Simulation summary

According to r²SCAN, defect chalcopyrite ZnGa2S4 has a highest principal lattice thermal conductivity (LTC) at 300 K from an r2SCAN phonon BTE calculation of 18.24 W m⁻¹ K⁻¹.

According to r²SCAN, wolframite-type MgWO4 in No. 13 has a highest principal lattice thermal conductivity (LTC) at 300 K from an r2SCAN phonon BTE calculation of 10.28 W m⁻¹ K⁻¹.

At the r2SCAN+rVV10 level, CoPSe in No. 61 shows a highest principal lattice thermal conductivity (LTC) at 300 K from an r2SCAN phonon BTE calculation of 28.91 W m⁻¹ K⁻¹.

According to r²SCAN, petedunnite (CaZnSi2O6) has a highest principal lattice thermal conductivity (LTC) at 300 K from an r2SCAN phonon BTE calculation of 7.77 W m⁻¹ K⁻¹.

According to r²SCAN, HfSnO4 in No. 65 has a highest principal lattice thermal conductivity (LTC) at 300 K from an r2SCAN phonon BTE calculation of 46.77 W m⁻¹ K⁻¹ and a r2SCAN gain in phonon thermal conductivity at 300 K with all elements monoisotopic of 1.89 %.

At the r2SCAN+rVV10 level, TlYSe2 in No. 166 shows a highest principal lattice thermal conductivity (LTC) at 300 K from an r2SCAN phonon BTE calculation of 1.98 W m⁻¹ K⁻¹.

According to r2SCAN+rVV10, Ca2BN in No. 62 (temperature: 300, grain: 20) (remark: without scattering by electrons; metallic, and in good metals electrons carry most of the heat; the lattice part leaves out scattering by electrons, so may be too high) has a highest principal lattice thermal conductivity (LTC) at 300 K from an r2SCAN phonon BTE calculation of 5.55 W m⁻¹ K⁻¹, an isotopically pure average lattice thermal conductivity at 300 K (r2SCAN, BTE) of 3.28 W m⁻¹ K⁻¹, a κph,a (300 K, r2SCAN BTE) of 2.61 W m⁻¹ K⁻¹, a b-axis κl at T = 300 K obtained by solving the BTE with the r²SCAN functional of 5.55 W m⁻¹ K⁻¹ and a κph ∥ c (300 K, BTE, r2SCAN) of 1.54 W m⁻¹ K⁻¹.

According to r²SCAN, LaVN3 in No. 1 has a highest principal lattice thermal conductivity (LTC) at 300 K from an r2SCAN phonon BTE calculation of 8.68 W m⁻¹ K⁻¹.

According to r²SCAN, rutile SnO2 has a highest principal lattice thermal conductivity (LTC) at 300 K from an r2SCAN phonon BTE calculation of 59.83 W m⁻¹ K⁻¹.

At the r²SCAN level, Al2SeO6 in No. 136 (temperature: 300) shows a highest principal lattice thermal conductivity (LTC) at 300 K from an r2SCAN phonon BTE calculation of 42.42 W m⁻¹ K⁻¹, an isotopically pure average lattice thermal conductivity at 300 K (r2SCAN, BTE) of 38.95 W m⁻¹ K⁻¹, a Γ_4ph/Γ_total of heat-carrying phonons at 300 K (r2SCAN, BTE) of 2.2 %, a phonon MFP at 50% of cumulative κL at 300 K from the Boltzmann transport equation with r2SCAN of 74.7 nm, a κph,a (300 K, r2SCAN BTE) of 35.52 W m⁻¹ K⁻¹ and a b-axis κl at T = 300 K obtained by solving the BTE with the r²SCAN functional of 35.52 W m⁻¹ K⁻¹.

According to r²SCAN, KAuSe2 in No. 127 has a highest principal lattice thermal conductivity (LTC) at 300 K from an r2SCAN phonon BTE calculation of 6.92 W m⁻¹ K⁻¹.

At the r²SCAN level, Ca8Ga8O19 in No. 8 shows a highest principal lattice thermal conductivity (LTC) at 300 K from an r2SCAN phonon BTE calculation of 2.49 W m⁻¹ K⁻¹.